Simulation summary

Calculations on a Pt_i center in sinoite (N2OSi2) with HSE06 (remark: a lower state may be missing; spin-orbit coupling matters here, and is left out; less sure for a partly filled d or f shell; a charge may not be stable; the carriers may be the host's own; the host's gap may be too narrow; this method missed its lab check) yield an ε(2-/4-) − E_v of 6.48 eV and an E_c − ε(2-/4-) of 0.11 eV.